Calculated properties

Calculations on an ultrathin sheet of germanium selenide (GeSe) (+2% in-plane uniaxial strain perpendicular to the shortest lattice vector) with LDA yield an E_vac − E_VBM of 4.47 eV. With PET-OMAD-S (machine-learned potential), we obtain for BiSbSeTe2 (space group Imm2) (+1.5% uniaxial strain along [100]) an average volume per atom of 29.8 A^3/atom. Calculations on rocksalt magnesium oxide (-2.4% axial strain in the [111] direction) with GW (G0W0@PBE) yield a theoretical direct band gap of 7.676 eV. As measured, unstrained MgO (Fm-3m) has a band gap of 7.8 eV (direct). Calculations on PtRb2Si2 (space group #164) with PET-OMat-S (machine-learned potential) yield a c11 of 13.95 GPa, a c12 of 14.33 GPa, a c13 of 0.45 GPa, a c33 of 203.3 GPa and a c44 of -0.58 GPa. Calculations on In2GaN3 (space group I4/mmm) (on the lattice of Sc2GaN3) with PBEsol yield a m_e* of 0.26 m₀. With PBEsol, we obtain for ordered In0.5Ga1.5O3 (space group #8) ((010) plane strained biaxially by +2%, remaining dimensions unchanged) a mean nearest-neighbor separation of 1.906 Å, a shortest In–neighbor distance in the first coordination shell of 2.121 Å and a longest center-to-vertex distance in the In coordination polyhedron of 2.227 Å. With PET-MAD-S 1.6+D3(BJ) (machine-learned potential), we obtain for ordered Ga0.125Al0.875P (space group #160) ((11-20) in-plane biaxial strain of +1%) a strain-induced change in total energy of 2.247 meV atom⁻¹ and an average in-plane stress (tensile positive) of 1.740 GPa. With MACE-MPA-0 (machine-learned potential), we obtain for AlGa2ScO6 (space group #146) (-0.5% axial strain in the [11-20] direction) an average volume per atom of 10.1 A^3/atom. With optB88-vdW, we obtain for rutile SnO2 (space group P42/mnm) a m_e* of 0.15 m₀. Experimentally, it has an electron mass of 0.3 m_e (density-of-states). With MACE-MPA-0 (machine-learned potential), we obtain for Pd6GeBi (space group #166) ((0001) in-plane biaxial strain of -1.5%) an average volume per atom of 16.5 A^3/atom. With MACE-MPA-0+D3(BJ) (machine-learned potential), we obtain for AlGa2In3Sb6 (space group #8) ((001) in-plane biaxial strain of +0.75%) an average volume per atom of 32.0 A^3/atom. With PBE, we obtain for AlGa2InP4 (space group #115) (+1.5% axial strain in the [001] direction) a theoretical E_gap of 1.39 eV.